Calculated properties

tetragonal Ti2FeNiBi2 in I-42d by DFT-r2SCAN => mean Bader atomic volume of titanium 12.0 Å^3, mean Bader atomic volume of iron 16.1 Å^3, mean Bader atomic volume of nickel 16.3 Å^3, mean Bader atomic volume of bismuth 27.2 Å^3
tetragonal Rb2CuCl5 in I4mm by r²SCAN+rVV10 => in-plane (ab) hole effective mass 3.3 m_e, c-axis hole mass mh,c 1.8 m_e
monoclinic Fe5O7 in Cm by r²SCAN+U shifted to the HSE06 gap => theoretical optical absorption onset relative to Eg 0.66 eV, direct absorption edge (α = 10 μm⁻¹) 1.92 eV, maximum theoretical PV efficiency for a 0.5-micrometer-thick absorber (direct absorption only) 13.9 %
Li6CuB4O10 in P-1 by r²SCAN shifted to the HSE06 gap => refractive index in the long-wavelength limit 1.59, high-frequency dielectric constant ε∞ 2.53, RI at 589 nm 1.60, double refraction at long wavelengths 0.139, birefringence (λ = 589 nm) 0.149, Abbe's number 58